| Crystal | Theory | Remark | Electron barrier height [eV] | Hole barrier height [eV] |
|---|---|---|---|---|
| Ba on β-Ga2O3(001) | r2SCAN with HSE06 band edges | this method failed its lab check | -0.38 | 4.56 |